| Formula | System | Method | Remark | Energy of the transition state relative to the neutral passivated site alone and a hole at the valence edge of 4H-SiC [eV] | Energy of the final state relative to the neutral passivated site alone and a hole at the valence edge of 4H-SiC [eV] |
|---|---|---|---|---|---|
| Si DB backed by three C atoms near the interface of SiO2 with the polar faces of 4H-SiC, interface model 3 | 0.6 Å into the 4H-SiC from interface 1, the Si face, (0001), of 4H-SiC against SiO2, total charge +1, reaction: Si-H → bare Si + H in a nearby bond | r2SCAN | one path at one site in one model; the bonds that change differ from those named; the same calculation in HSE06 missed its lab check | 2.33 | 1.36 |